intergranular silver diffusion along the Σ3(111)[1-10] symmetrical tilt boundary in fcc copper by DFT (PBEsol) (remark: the same calculation in r2SCAN missed its lab check) → relative energy of substitutional Ag, referenced to the most stable Ag state there 0.00 eV, energy of the Ag_Cu–v_Cu pair above the most favourable Ag configuration there 1.11 eV